Calculated properties

formula  symmetry  system  functional  remark  result
thermal ALD of RuAl on Al-terminated RuAl(100) from Ru(C6H6)(chd), then Al(N(CH3)2)3, then H2  -  doses: 10 Pa for 2 s then 100 Pa for 10 s then 100 Pa for 10 s, with 5 s purges, chd: 1,3-cyclohexadiene  a mean-field microkinetic model on r²SCAN+rVV10//rev-vdW-DF2 (worse than guessing on published processes)  this model missed its lab check; growth from the precursor alone may be false; the model has no sink for the precursor's carbon, so any that stays limits growth; some by-products' volatility is assumed; the cycles deposit an excess of the co-reactant's metal, with solid AlN favoured; the co-reactant alone keeps depositing its own metal; not yet steady  net Al loading per cycle at T = 300 °C 3.2 atoms/nm²; net Al loading per cycle at T = 400 °C 240 atoms/nm²; net Ru loading per cycle at T = 400 °C 0.0094 atoms/nm²
baddeleyite (ZrO2)  -  nearest-neighbor Hf_Zr–N_O pair, defect charge +2, S = 1/2, O position (3 × Zr, d_avg = 2.09 Å), ~C1 point symmetry  r²SCAN on HSE06 geometries  -  integrated spin density summed over all Hf sites -0.01 electrons; integrated spin density summed over all N sites 0.76 electrons; integrated spin density summed over all O sites 0.23 electrons; integrated spin density summed over all Zr sites 0.01 electrons
amorphous In-Ga-Zn oxide (In:Ga:Zn = 2:3:1)  -  O atom (bonded to 1 Ga and 2 Zn; to 1 In, 1 Ga and 2 Zn without the defect; 3.07 Å from the defect) at an O vacancy (charge +2; the missing O was bonded to 2 In and 2 Zn; nearest metals In at 1.8 Å, Zn at 2.0 Å, Zn at 2.3 Å, In at 3.0 Å and Ga at 3.3 Å)  r2SCAN meta-GGA  such values missed their lab check; a learned potential made the glass  ¹⁷O quadrupolar coupling constant C_Q 3.71 MHz; EFG tensor asymmetry 0.58
bare Ta(110) surface  -  ordered monolayer of C6H6O (R-OH → RO* + ½ H2, R = phenyl), 5.21 molecules/nm², 2 per cell  rev-vdW-DF2  this kind of calculation missed its lab check; such tilts were far too large  mean polar angle of the tail axes w.r.t. the surface normal 10 degrees
gaseous SiMe2F2  -  name: difluorodimethylsilane  G0W0@ωB97X-D3(BJ)//ωB97X-D3(BJ)  not checked against measurements  binding energy of occupied level 12, counted from the highest, with levels of like energy grouped 23.0 eV; binding energy of occupied level 13, counted from the highest, with levels of like energy grouped 23.6 eV; binding energy of occupied level 14, counted from the highest, with levels of like energy grouped 37.1 eV
fully OH-passivated Si(111) (one group on each first-layer atom)  -  band of the bend of OH bonded to Si (mixed with the motion of the slab's own bonds; Si-O stretch of OH bonded to Si; 9 modes per cell), lateral cell size 1.2 nm²  DFT (PBEsol)  not checked against measurements; an idealized termination  IR intensity per cell with the field normal to the surface 280 km/mol
the gas-phase protolysis WO2Cl2 + HN(CH3)2 → WO2(N(CH3)2)Cl + HCl  -  -  PBE0-D3(BJ)//ωB97X-D3(BJ)  the same calculation in ωB97M-V missed its lab check on activation energies  activation enthalpy ΔH‡ at 298 K for the singlet pathway from isolated reactants 27.5 kJ/mol
NbB2  P6/mmm  hydrogen trapped by the boron vacancy  r2SCAN meta-GGA  not checked against measurements; the real crystal is probably full of vacancies, unlike this ideal one  log₁₀ cv for 50% H trapping at 100 °C (cv in vacancies per host atom) -21.8; log₁₀ cv for 50% H trapping at 400 °C (cv in vacancies per host atom) -12.4; log₁₀ cv for 50% H trapping at 800 °C (cv in vacancies per host atom) -8.1
β-Si3N4  -  nearest-neighbor Mg_Si–O_i pair, charge -1, spin 1/2, about Cs symmetry, nucleus: N with 1 O at 1.34 Å, 2 Si at 1.79 Å and 1 Mg at 2.22 Å, 1.34 Å from the atom with the most spin  HSE06 hybrid DFT  -  l = 1 component of the spin population in the atom's PAW sphere 0.170 electrons
m-HfO2  -  S_O, charge +4, on the O site with 3 Hf at 2.04 to 2.14 Å, atom: O with 1 S at 1.63 Å and 3 Hf at 2.21 to 2.40 Å, 1.6 Å from the defect  r2SCAN meta-GGA  metastable, as the same atoms form a lower defect  ground-state q_Bader(O) -1.26 e; change in O Bader charge relative to the perfect crystal 0.03 e
Ti5Si3  P63/mcm  vacancy-assisted K migration, occupying the Ti lattice site, associated with a missing Ti atom  PBEsol on r²SCAN geometries  not checked against measurements  solute–vacancy binding energy (positive = attractive) 0.47 eV
HfZrO4  Pc  Al on Hf's site next to N on O's site, polar orthorhombic phase, Hf and Zr in alternate (001) planes, charge -1, spin 1/2, on the O site with 2 Hf and 1 Zr at a mean 2.11 Å, about C1 symmetry, nucleus: O with 1 Al at 1.99 Å, 1 Hf at 2.01 Å and 1 Zr at 2.14 Å, 2.64 Å from the atom with the most spin  HSE06 hybrid DFT  this charge is never the stable one  isotropic part of the ¹⁷O hyperfine tensor -7.96 MHz; uniaxial hyperfine constant b of the oxygen-17 nucleus (A∥ = a + 2b) -4.21 MHz; Voronoi spin population of the atom 0.023 electrons; s contribution to the site's PAW-sphere spin magnetisation 0.001 electrons; l = 1 component of the spin population in the atom's PAW sphere 0.019 electrons